Calculated properties

Within r2SCAN+rVV10, the reaction Si-H* + HfCp(NMe2)3 → Si-Hf(C5H5)(NMe2)2* + HNMe2 (HfCp(NMe2)3 = (cyclopentadienyl)tris(dimethylamido)hafnium) on NH₂/H-terminated Si(100)-(2×1) (one of each per dimer, all NH₂ on the same side of the dimer row) (1.18 nm² periodic slab model) (remark: this method missed its lab check on barriers; a lower path may exist) is found to have a barrier height measured from the adsorbed state of 0.88 eV and an energy of the transition state with respect to the separated reactants of 0.11 eV.
The reaction C8H17S* + H2O → OctSH + OH* at a full inhibitor layer of 1-octanethiol (bound by OctSH → C8H17S* + ½ H2; 5.7 per nm²) on clean ruthenium (0001) surface (1.57 nm² periodic slab model) was studied in RPBE//r2SCAN+rVV10 (remark: r2SCAN+rVV10 missed its lab check on layers' densities and losses), where its barrier height measured from the adsorbed state equals 1.86 eV, its energy of the transition state with respect to the separated reactants equals 2.45 eV, its ΔE, separated reactants → adsorbed products equals 2.45 eV, its reaction energy to the fully separated products, referenced to the separated reactants equals -0.17 eV, its reaction energy between isolated reactants and isolated products, surface annealed equals -0.42 eV and its desorption energy of the gaseous by-product equals -2.62 eV.
Within rev-vdW-DF2//r2SCAN+rVV10, the reaction Ru(dmpd)* + H2 → RuH* + Hdmpd on Cu2O(100) with 5.6 bridging OH per nm² (a model of copper's native oxide), carrying the product of O-H* + Ru(dmpd)2 → O-Ru(dmpd)* + Hdmpd (1.43 nm² periodic slab model) (remark: not checked against measurements; a bond of the adsorbed molecule is much longer than in the gas; a spin crossing wasn't calculated; the precursor's own reaction is doubtful; the reference surface relaxed to a lower form) is found to have a barrier height measured from the adsorbed state of 0.15 eV.
The reaction RuCp2 → Ru(C5H5)* + C5H5* (RuCp2 = bis(cyclopentadienyl)ruthenium) on disordered RuO₂ on Ru(0001) with an OH density of 3.8 nm⁻² (ruthenium native-oxide model) (1.57 nm² periodic slab model) was studied in optB88-vdW//r2SCAN+rVV10 (remark: r2SCAN+rVV10 missed its lab check on barriers; a lower path may exist; a structure isn't fully relaxed; its electronic state is in doubt; one patch of a glass that a learned potential made; the saddle may be that of another motion), where its barrier height measured from the adsorbed state equals 1.47 eV and its energy of the transition state with respect to the separated reactants equals 0.35 eV.
The reaction Co(CO)2* + H2 → Co(CO)(H2)* + CO on TiN(111), with a full layer of O in the places of the next N, and H on one O in three, carrying the product of O-H* + CoCp(CO)2 → O-Co(CO)2* + CpH (0.93 nm² cell) was studied in r2SCAN+rVV10 (remark: not checked against measurements; includes a rearrangement of the surface; the precursor's own reaction is doubtful), where its barrier height measured from the adsorbed state equals 1.41 eV.
Within rev-vdW-DF2//r2SCAN+rVV10, the reaction Ru(PhEt)(Et-chd) → Ru(PhEt)* + Et-chd (Ru(PhEt)(Et-chd) = (1-ethyl-1,4-cyclohexadiene)(ethylbenzene)ruthenium) on 4H-SiC(0001), with one H on each top Si atom (0.98 nm² cell) (remark: r2SCAN+rVV10 missed its lab check on barriers; a lower path may exist; a structure isn't fully relaxed; crowded by its periodic images; on the hexagonally stacked one of this polytype's two terraces; the saddle may be that of another motion) is found to have a barrier height measured from the adsorbed state of 1.80 eV and an energy of the transition state with respect to the separated reactants of 1.09 eV.
Within rev-vdW-DF2//r2SCAN+rVV10, the reaction MoCl5 → MoCl5* (between the inhibitors) at a full inhibitor layer of hexanethiol (bound by HexSH → C6H13S* + ½ H2; 5.9 per nm²), less one molecule per cell, on clean molybdenum (110) surface (1.54 nm² periodic slab model) (remark: not checked against measurements; the adsorbed precursor is ionized, so this holds only at about one per cell; the inhibitors move aside, over an unknown barrier; the reference layer relaxed to a lower form; the top may be a constrained point on the way into the layer) is found to have a barrier height measured from the adsorbed state of 0.74 eV.
The reaction InCp → In* + C5H5* (InCp = (cyclopentadienyl)indium) on amorphous HfO2 with 6.7 OH per nm² (1.19 nm² cell) was studied in HSE06-D3(BJ)//r2SCAN+rVV10 (remark: r2SCAN+rVV10 missed its lab check on barriers; one patch of a glass that a learned potential made), where its barrier height measured from the adsorbed state equals 0.62 eV and its energy of the transition state with respect to the separated reactants equals -0.41 eV.
The reaction MoCl5 → MoCl4* + Cl* on hydroxylated hexagonal La2O3(0001), with 10.0 OH per nm² (1.20 nm² cell) was studied in optB88-vdW//r2SCAN+rVV10 (remark: r2SCAN+rVV10 missed its lab check on barriers; a higher saddle may lie on the way; a lower path may exist; includes a rearrangement of the surface; other bonds change too; the slab has a lower form; the surface has many forms, and lower ones may exist), where its barrier height measured from the adsorbed state equals 0.31 eV.
The reaction N-H* + Y(MeCp)3 → N-Y(MeCp)2* + MeCpH (Y(MeCp)3 = tris(methylcyclopentadienyl)yttrium) on a-Si₃N₄ slab terminated by NH₂ (4.3 nm⁻²) and NH (4.3 nm⁻²) (1.16 nm² periodic slab model) was studied in ωB97M-V//r2SCAN+rVV10 (remark: r2SCAN+rVV10 missed its lab check on barriers; its edge-sharing tetrahedra may be unusually reactive; one patch of a glass that a learned potential made; the reference surface relaxed to a lower form; the slab has a lower form), where its barrier height measured from the adsorbed state equals 1.45 eV and its energy of the transition state with respect to the separated reactants equals -0.18 eV.
Within rev-vdW-DF2//r2SCAN+rVV10, the reaction HfCl4 → HfCl3* + Cl* at a full inhibitor layer of acetic acid (bound by AcOH → C2H3O2* + ½ H2; 5.2 per nm²) on clean c-TaN(100), distorted (1.54 nm² periodic slab model) (remark: not checked against measurements; its electronic state is in doubt; the ideal slab's distortion is peculiar to this cell) is found to have a barrier height measured from the adsorbed state of 2.04 eV.
The reaction Si-H* + Hf(MeCp)2Me(OMe) → Si-OMe* + HfH(MeCp)2Me (Hf(MeCp)2Me(OMe) = methoxo(methyl)bis(methylcyclopentadienyl)hafnium) on α-cristobalite SiO₂(101) surface with 4.9 Si-H groups per nm² (1.63 nm² periodic slab model) was studied in HSE06-D3(BJ)//r2SCAN+rVV10 (remark: r2SCAN+rVV10 missed its lab check on barriers; a lower path may exist), where its barrier height measured from the adsorbed state equals 1.12 eV and its energy of the transition state with respect to the separated reactants equals 0.34 eV.
Within r2SCAN+rVV10, the reaction O-H* + Hf(NEtMe)4 → O-Hf(NEtMe)3* + HNEtMe (Hf(NEtMe)4 = tetrakis(ethylmethylamido)hafnium) on hydroxylated wurtzite ZnO(0001) (5.6 bridging OH/nm²) (1.08 nm² periodic slab model) (remark: this method missed its lab check on barriers; crowded by its periodic images; includes a rearrangement of the surface; other bonds change too; the polar slab has an unscreened field) is found to have a barrier height measured from the adsorbed state of 0.64 eV.
Within rev-vdW-DF2//r2SCAN+rVV10, the reaction HfCp(OMe)3 → Hf(C5H5)(OMe)2* + OMe* (HfCp(OMe)3 = (cyclopentadienyl)trimethoxohafnium) on bare C54-TiSi2(001) (1.57 nm² cell) (remark: r2SCAN+rVV10 missed its lab check on barriers; other bonds change too; the slab has a lower form) is found to have a barrier height measured from the adsorbed state of 0.43 eV and an energy of the transition state with respect to the separated reactants of -2.84 eV.
Within optB88-vdW//r2SCAN+rVV10, the reaction RuCp2 → Ru(C5H5)* + C5H5* (RuCp2 = bis(cyclopentadienyl)ruthenium) on clean cobalt (0001) surface (0.84 nm² periodic slab model) (remark: r2SCAN+rVV10 missed its lab check on barriers; a higher saddle may lie on the way; crowded by its periodic images; the adsorbed molecule has a nearly broken bond) is found to have a barrier height measured from the adsorbed state of 0.81 eV.
Within rev-vdW-DF2//r2SCAN+rVV10, the reaction Ge-H* + SiHCl3 → Ge-SiHCl2* + HCl on H-terminated Ge(100)-(2×1), one H per surface dimer atom (1.28 nm² periodic slab model) (remark: r2SCAN+rVV10 missed its lab check on barriers) is found to have a barrier height measured from the adsorbed state of 1.55 eV and an energy of the transition state with respect to the separated reactants of 1.28 eV.
The reaction Ru(C6H6)* + H2 → RuH(C6H6·H)* on hydroxylated monoclinic ZrO2(-111), with 4.5 bridging OH per nm², carrying the product of Ru(C6H6)(chd) → Ru(C6H6)* + chd (1.33 nm² periodic slab model) was studied in ωB97M-V//r2SCAN+rVV10 (remark: not checked against measurements; a lower path may exist), where its barrier height measured from the adsorbed state equals 0.54 eV and its energy of the transition state with respect to the separated reactants equals 0.35 eV.
Within rev-vdW-DF2//r2SCAN+rVV10, the reaction Ge-H* + Si3H8 → Ge-SiH2(SiH3)* + SiH4 on Si0.5Ge0.5(100)-(2×1), with one H on each dimer atom (1.22 nm² cell) (remark: r2SCAN+rVV10 missed its lab check on barriers; one random arrangement of the alloy) is found to have a barrier height measured from the adsorbed state of 1.82 eV and an energy of the transition state with respect to the separated reactants of 1.37 eV.
Within HSE06-D3(BJ)//r2SCAN+rVV10, the reaction WOCl4 → WOCl3* + Cl* at a full inhibitor layer of aniline (bound by aniline + OH* → C6H6N* + H2O; 4.5 per nm²) on a-Al₂O₃ (7.2 OH/nm²) (1.11 nm² periodic slab model) (remark: not checked against measurements; from a constrained structure, not a true saddle; its electronic state is in doubt; one patch of a glass that a learned potential made; the slab has a lower form) is found to have a barrier height measured from the adsorbed state of 4.09 eV.
The reaction MoCl5 → MoCl4* + Cl* at a full inhibitor layer of butanethiol (bound by BuSH → C4H9S* + ½ H2; 5.9 per nm²) on clean copper (100) surface (1.01 nm² periodic slab model) was studied in optB88-vdW//r2SCAN+rVV10 (remark: not checked against measurements; an unconfirmed saddle; the adsorbed precursor is ionized, so this holds only at about one per cell), where its barrier height measured from the adsorbed state equals 2.04 eV.
The reaction O-H* + Mo(NMe2)4 → O-Mo(NMe2)3* + HNMe2 (Mo(NMe2)4 = tetrakis(dimethylamido)molybdenum) on amorphous WO3 with 4.1 OH per nm² (a model of tungsten's native oxide) (1.46 nm² cell) was studied in r2SCAN+rVV10 (remark: this method missed its lab check on barriers; a lower path may exist; one patch of a glass that a learned potential made), where its barrier height measured from the adsorbed state equals 0.20 eV and its energy of the transition state with respect to the separated reactants equals -1.86 eV.
The reaction O-H* + RuO4 → O-RuO3(OH)* on OH/H₂O-terminated GaN(0001), with OH on 3/4 and H₂O on 1/4 of the topmost Ga atoms (1.05 nm² periodic slab model) was studied in rev-vdW-DF2//r2SCAN+rVV10 (remark: r2SCAN+rVV10 missed its lab check on barriers; a higher saddle may lie on the way; a lower path may exist; other bonds change too; the polar slab has an unscreened field; the slab has a lower form), where its barrier height measured from the adsorbed state equals 0.98 eV and its energy of the transition state with respect to the separated reactants equals 0.66 eV.
The reaction MoF6 → MoF5* + F* (with one of the surface's O pulled off it and onto the Mo) on a-InGaZnO₄ (6.9 OH/nm²) (1.16 nm² periodic slab model) was studied in HSE06-D3(BJ)//r2SCAN+rVV10 (remark: r2SCAN+rVV10 missed its lab check on barriers; a lower, reacted state exists; an approximate top, which may be no true saddle; includes a rearrangement of the surface; one patch of a glass that a learned potential made; other bonds change too; the saddle covers only part of the step; the saddle may be that of another motion; the slab has a lower form), where its barrier height measured from the adsorbed state equals -0.13 eV.
The reaction Ru(tmm)(CO)3 → C7H5O3Ru* + H* (by C-H scission; Ru(tmm)(CO)3 = tricarbonyl(trimethylenemethane)ruthenium) on TiC(100) (clean surface) (1.21 nm² periodic slab model) was studied in optB88-vdW//r2SCAN+rVV10 (remark: r2SCAN+rVV10 missed its lab check on barriers; a lower, reacted state exists), where its barrier height measured from the adsorbed state equals 1.67 eV.